With r2SCAN+rVV10, we obtain for a surface O atom (bonded to Si, and to Hf of the adsorbate; 0.3 Å below the adsorbate-free surface's top heavy atom) beside the adsorbed product of the step O-HfI3* + H2O → O-HfI2(OH)* + HI (earlier: HfI4 binds at O-H and loses I as HI) on (101)-oriented α-cristobalite SiO2 with a single-silanol surface concentration of 4.9 × 10¹⁴ cm⁻² (adsorbate coverage of 0.61 per nm²) (remark: the product may have lower forms) a length of the O–Si bond of 1.62 Å and a surface–adsorbate O–Hf bond length of 1.92 Å.